DFT results

half-Heusler MnNiSb (space group #216) by r2SCAN meta-GGA => E$_{f}$ -0.4 eV per atom
AlMnNi (space group #123) by r2SCAN meta-GGA => volume per atom 12 A^3/atom
LiF (lithium fluoride) (space group #194) by r2SCAN meta-GGA => ρ$_{calc}$ 2.70 g/cc, energy above the lowest-energy combination of other phases 45 meV/atom, atomization energy per atom 4.35 eV per atom; vs observed: LiF (Fm-3m): density 2.635 g/cm³ (298 K), cohesive energy 850 kJ/mol
MnNdSi (space group #129) by r2SCAN meta-GGA => E$_{f}$ -0.6 eV per atom
Al$_{2}$BaO$_{5}$Sr (space group #123) by r2SCAN meta-GGA => E$_{f}$ -3.1 eV per atom
ordered Cs$_{0.5}$Li$_{0.5}$Cl (space group #129) by r2SCAN meta-GGA => cathodic limit vs. Li 0.00 V, Q$_{ox}$ (first step, Li extraction) 85 mAh/g, gravimetric lithium storage capacity in the initial reduction step 0 mAh/g
NdMn2Si2 (space group I4/mmm) by r2SCAN meta-GGA (remark: 4f moments left out) => net magnetic moment μ 0.0 Bohr magnetons per atom; vs observed: saturation moment per atom 1.03 μB (ThCr2Si2 type, powder, 4.2 K, at 20 kOe, Faraday method)
B2 FeTi by r2SCAN meta-GGA => theoretical band gap 0.0 eV; vs observed: band gap 0 eV (CsCl type, a metal, no gap)